DFT results

tetragonal rutile SnO2, point defect V_Sn, charge -3, spin 1/2, about C1 symmetry, nucleus: Sn with 6 O at 1.94 to 2.10 Å, 4.74 Å from the atom with the most spin | PBEsol on HSE06 geometries (remark: the isotropic part lacks core polarization) | ¹¹⁹Sn isotropic hyperfine parameter 33.2 MHz | A_dip(¹¹⁹Sn) (A∥ = A_iso + 2A_dip) -2.48 MHz